DFT results

Within DFT-LDA, a (110)-oriented surface of iron monoaluminide (FeAl) (Pm-3m, #221) (d_slab = 8.3 Å) is found to have an electronic density of states near the Fermi level (within about 0.2 eV) of 1.082 states/eV per atom, a spin polarization near the Fermi level of -60.72 % and a maximum site-projected spin moment of 1.711 μB. D0a MoNi3 was studied in DFT (PBE), where its electronic density of states near the Fermi level (within about 0.2 eV) equals 0.751 states/eV per atom. Within DFT (PBEsol), the (001) surface of C54 TiSi2 (Fddd) (8.5 Å film) is found to have an electronic density of states near the Fermi level (within about 0.2 eV) of 0.775 states/eV per atom. niobium diselenide (NbSe2) (P63/mmc, #194) was studied in DFT-LDA, where its electronic density of states near the Fermi level (within about 0.2 eV) equals 0.853 states/eV per atom. Within r2SCAN meta-GGA, a (100)-oriented surface of tin antimonide (SnSb) (I-4m2, #119) (d_slab = 14.9 Å) is found to have an electronic density of states near the Fermi level (within about 0.2 eV) of 0.460 states/eV per atom. A slab model of the (11-20) surface of PdAu (parent-cubic {110} orientation, thickness of about 7 Å, with replacement of the outermost palladium by silver) was studied in DFT (PBE) (remark: doubtful), where its electronic density of states near the Fermi level (within about 0.2 eV) equals 0.398 states/eV per atom. Within BLYP, ordered Zr0.2Ti0.8N (C2/m, #12) is found to have an electronic density of states near the Fermi level (within about 0.2 eV) of 0.414 states/eV per atom. A slab model of the (100) surface of AgCuIn4 (thickness of about 10 Å, with substitution of the outermost In by Pd) was studied in WC (remark: doubtful), where its electronic density of states near the Fermi level (within about 0.2 eV) equals 0.284 states/eV per atom. Within PW91, a (100)-oriented CaAgCoAs2 surface (I-4m2, #119) (d_slab = 4.1 Å) is found to have an electronic density of states near the Fermi level (within about 0.2 eV) of 0.616 states/eV per atom. Within DFT (PBE), a (100)-oriented surface of cohenite (iron carbide) (d_slab = 12.5 Å) is found to have an electronic density of states near the Fermi level (within about 0.2 eV) of 0.834 states/eV per atom, a spin polarization near the Fermi level of -30.23 % and a maximum site-projected spin moment of 2.557 μB. Nb2VSi6 (C222, #21) was studied in DFT (PBEsol), where its electronic density of states near the Fermi level (within about 0.2 eV) equals 0.446 states/eV per atom, its G_Hill equals 147.9 GPa and its E_VRH equals 350.6 GPa. A slab model of the (111) surface of gold (Au) (thickness of about 7 Å, with substitution of the outermost Au by Fe) was studied in revPBE, where its electronic density of states near the Fermi level (within about 0.2 eV) equals 1.372 states/eV per atom, its spin polarization near the Fermi level equals -76.51 % and its maximum site-projected spin moment equals 3.086 μB. Within DFT (PBEsol), a (100) film of LaSbTe (about 9 Å thick (on the ordered crystal's own axes), with P for the outermost Te) is found to have an electronic density of states near the Fermi level (within about 0.2 eV) of 0.619 states/eV per atom. a (001)-oriented TiGeSi surface (C2/c, #15) (d_slab = 8.6 Å) was studied in DFT-LDA, where its electronic density of states near the Fermi level (within about 0.2 eV) equals 0.821 states/eV per atom. Within r2SCAN meta-GGA, a (100)-oriented IrGa3 surface (P42/mnm, #136) (d_slab = 16.2 Å) is found to have an electronic density of states near the Fermi level (within about 0.2 eV) of 0.298 states/eV per atom. a (11-20)-oriented TaMoC2 surface (P-6m2, #187) (d_slab = 4.4 Å) was studied in DFT (PBEsol) (remark: doubtful), where its electronic density of states near the Fermi level (within about 0.2 eV) equals 0.698 states/eV per atom. ordered In0.5Ga0.5Bi (P42/nmc, #137) was studied in DFT (PBE) (remark: doubtful), where its electronic density of states near the Fermi level (within about 0.2 eV) equals 0.263 states/eV per atom. Within r2SCAN+rVV10, a (110)-oriented NiMg surface (Pm-3m, #221) (d_slab = 8.5 Å) is found to have an electronic density of states near the Fermi level (within about 0.2 eV) of 0.477 states/eV per atom. Within DFT (PBEsol), a slab model of the (110) surface of NiAg (thickness of about 8 Å, with substitution of the outermost Ag by Au) is found to have an electronic density of states near the Fermi level (within about 0.2 eV) of 1.416 states/eV per atom, a spin polarization near the Fermi level of -70.64 % and a maximum site-projected spin moment of 0.464 μB. a (11-20)-oriented YSc surface (P-6m2, #187) (d_slab = 10.3 Å) was studied in DFT (PBE), where its electronic density of states near the Fermi level (within about 0.2 eV) equals 1.980 states/eV per atom. Within DFT (PBEsol), a (001)-oriented rock salt indium(III) nitride surface (d_slab = 9.3 Å) is found to have an electronic density of states near the Fermi level (within about 0.2 eV) of 0.167 states/eV per atom. Within DFT (PBE), a sheet of TiSnS4 (P2/m) (2 layers) (remark: doubtful) is found to have an electronic density of states near the Fermi level (within about 0.2 eV) of 0.142 states/eV per atom. Within DFT (PBE), a (11-20)-oriented Mn2NiAuSb2 surface (R3m, #160) (d_slab = 8.6 Å) is found to have an electronic density of states near the Fermi level (within about 0.2 eV) of 0.376 states/eV per atom, a spin polarization near the Fermi level of 27.00 % and a maximum site-projected spin moment of 4.382 μB. Within DFT (PBE), a (100)-oriented YTaGa6 surface (I4mm, #107) (d_slab = 6.0 Å) is found to have an electronic density of states near the Fermi level (within about 0.2 eV) of 0.719 states/eV per atom. Ti2CN (P-3m1, #164) was studied in DFT (PBE), where its electronic density of states near the Fermi level (within about 0.2 eV) equals 0.427 states/eV per atom and its average Fermi velocity equals 3.711 10⁵ m/s. Within DFT-LDA, a (001)-oriented surface of trititanium pentoxide (Ti3O5) (Cmcm, #63) (d_slab = 14.6 Å) is found to have an electronic density of states near the Fermi level (within about 0.2 eV) of 0.483 states/eV per atom. Within r2SCAN meta-GGA, Pt2NiCuAl5 (P3m1) is found to have an electronic density of states near the Fermi level (within about 0.2 eV) of 0.479 states/eV per atom. a (10-10)-oriented TaV2Nb3N6 surface (P-62m, #189) (d_slab = 4.3 Å) was studied in DFT (PBE), where its electronic density of states near the Fermi level (within about 0.2 eV) equals 0.850 states/eV per atom. Within PBE+D3(BJ), an ultrathin sheet of IrAsI (P3m1, #156) (number of layers: 3) is found to have an electronic density of states near the Fermi level (within about 0.2 eV) of 0.559 states/eV per atom. Within DFT-LDA, a slab model of the (110) surface of CoFe (film thickness ~12 Å) is found to have an electronic density of states near the Fermi level (within about 0.2 eV) of 0.845 states/eV per atom, a spin polarization near the Fermi level of -56.50 % and a maximum site-projected spin moment of 2.695 μB. Ti2Ag (I4/mmm) was studied in PBE+rVV10L, where its electronic density of states near the Fermi level (within about 0.2 eV) equals 0.720 states/eV per atom and its average Fermi velocity equals 3.341 10⁵ m/s. TaMoS2Se2 (Cm) was studied in PBE+D3(BJ), where its electronic density of states near the Fermi level (within about 0.2 eV) equals 0.492 states/eV per atom.